With HSE06 hybrid DFT, we obtain for TiSi2O6 [C222, #21] (C222 order with 33% unlike pairs) (remark: doubtful: it includes the strain energy of another functional's geometry) an energy relative to the C222 ordering with 67% unlike pairs of 14.59 meV/atom.